Computed values

Crystal  Symmetry  Case  Functional  Remark  Result
Sc2PTe2  R-3m  -  r2SCAN+D3(BJ)  -  formation energy per atom -1.32 eV per atom
monoclinic In2B4SbAs5  Cm, No. 8  -  PBEsol  -  average nearest-neighbor distance around In (CN = 4) 3.106 Å
monoclinic Ba2CN2I2  C2/m, No. 12  (010) slab, 4.7 Å thick layer  HISS  -  ionization energy 6.34 eV
tetragonal Ba4Mg5La  P4/mmm, No. 123  (110) slab, 5.9 Å thick layer  PBEsol  -  E_surf 0.51 J m⁻²
monoclinic In3GaAl2P6  Pm, No. 6  neutral Va_Al center (site 2 of 2), 24 atoms/cell  LDA  -  calculated widest gap in the density of states around EF 0.863 eV; calculated HOMO-LUMO gap 0.000 eV
tetragonal Mg2AuGaSe4  I-42m, No. 121  (100) slab, 8.9 Å thick layer  PBEsol  -  ionization energy 5.92 eV
trigonal NbTi2Si3C6  P3m1, No. 156  In_Ti center (site 1 of 2), site fraction 1/6  HSE06  -  substitution energy 2.34 eV
monoclinic BaMnAs2O8  C2/m, No. 12  (100) slab, 8.1 Å thick layer  r2SCAN+rVV10  not the ground state  largest local spin magnetic moment μ_spin 2.218 Bohr magnetons
hexagonal HfZrN2  P-6m2, No. 187  Ti_Hf center, site fraction 1/9  r2SCAN  -  a 3.153 Å; length of lattice vector c 5.450 Å; average distance from the dopant site to its 6 nearest neighbors 2.239 Å; per-atom volume change ΔV/V0 -0.876 %
Sb3AsTe3  C2/m  neutral As vacancy, 42-atom cell, from the pure elements  HSE06+D3(BJ)  doubtful: it includes the strain energy of another functional's geometry  defect formation enthalpy ΔHf 2.17 eV
trigonal Sn2GeBr6  P-31m, No. 162  -  r2SCAN+rVV10  -  hole effective mass (harmonic mean over directions) 0.713 m0; polycrystalline shear modulus in the Voigt-Reuss-Hill approximation 7.62 GPa; E_Hill 19.94 GPa; C11 36.20 GPa; C12 13.96 GPa; C13 10.55 GPa
trigonal LiSr3Ru2O9  P-3, No. 147  Ba_Sr center (site 1 of 2), site fraction 1/9  HSE06  doubtful: it includes the strain energy of another functional's geometry  substitution energy 0.10 eV